Calculated properties

bare tetragonal SrTiO3(001), TiO2-ended, ordered monolayer of the amine C8H19N (R-NH2 → RNH2*, R = octyl), 3.3 molecules per nm², 1 per cell by rev-vdW-DF2 -> tail gauche bond count 0 per cell, mean molecule–substrate bond count 1 per molecule, bond distance between the adsorbate N and the surface Ti 2.25 Å
clean GaN(10$\bar{1}$0) surface, ordered monolayer of the carboxylic acid C12H24O3 (R-COOH → RCOO* + H*, R = 11-hydroxyundecyl, H* on a surface anion), coverage 3.04 molecules nm⁻², 1 per surface cell by rev-vdW-DF2 -> tail gauche bond count 0 per cell, mean molecule–substrate bond count 2 per molecule, average O(molecule)–Ga(surface) bond distance 2.00 Å
4H-polytype SiC(0001) with every topmost Si atom bearing one OH, ordered monolayer of the aminosilane C14H16F17NSi (O-H* + R-SiMe2(NMe2) → O-SiMe2R* + HNMe2, R = 1H,1H,2H,2H-perfluorodecyl), coverage 3.05 molecules nm⁻², 1 per surface cell by rev-vdW-DF2 (remark: on the hexagonally stacked one of this polytype's two terraces; the reference surface relaxed to a lower form) -> tail gauche bond count 0 per cell, mean molecule–substrate bond count 1 per molecule, bond distance between the adsorbate Si and the surface O 1.68 Å
pristine Co(0001), ordered monolayer of the phosphonic acid C18H39O3P (R-PO(OH)2 → RPO3* + H2, R = octadecyl), coverage 3.17 molecules nm⁻², 1 per surface cell by rev-vdW-DF2 -> tail gauche bond count 0 per cell, mean molecule–substrate bond count 6 per molecule, average O(molecule)–Co(surface) bond distance 2.15 Å
bare w-ZnO(10$\bar{1}$0), ordered monolayer of the carboxylic acid C12H24O2 (R-COOH → RCOO* + H*, R = undecyl, H* on a surface anion), coverage 4.47 molecules nm⁻², 3 per surface cell by rev-vdW-DF2 -> tail gauche bond count 0 per cell, mean molecule–substrate bond count 1.33 per molecule, average O(molecule)–Zn(surface) bond distance 1.96 Å
bare θ-TaN(0001), ending in Ta, ordered monolayer of the phosphonic acid C12H27O3P (R-PO(OH)2 → RPO3H* + ½ H2, R = dodecyl), coverage 3.36 molecules nm⁻², 1 per surface cell by rev-vdW-DF2 (remark: a packing that reacted further is lower, so the layer may not last) -> tail gauche bond count 0 per cell, mean molecule–substrate bond count 3 per molecule, average O(molecule)–Ta(surface) bond distance 2.27 Å
pristine Cu(110), ordered monolayer of the carboxylic acid C13H26O2 (R-COOH → RCOO* + ½ H2, R = dodecyl), coverage 4.46 molecules nm⁻², 2 per surface cell by rev-vdW-DF2 -> tail gauche bond count 0 per cell, mean molecule–substrate bond count 2 per molecule, average O(molecule)–Cu(surface) bond distance 1.94 Å
pristine Pd(111), ordered monolayer of the carboxylic acid C9H18O2 (R-COOH → RCOO* + ½ H2, R = octyl), coverage 3.81 molecules nm⁻², 1 per surface cell by rev-vdW-DF2 (remark: r2SCAN+rVV10's magnetism here may be an artefact) -> tail gauche bond count 0 per cell, mean molecule–substrate bond count 2 per molecule, average O(molecule)–Pd(surface) bond distance 2.09 Å